{"formula": "tin cadmium oxide SnCdO2", "sg": "P4/nmm, no. 129", "xc": "LDA", "average volume per atom [A^3/atom]": 15.5}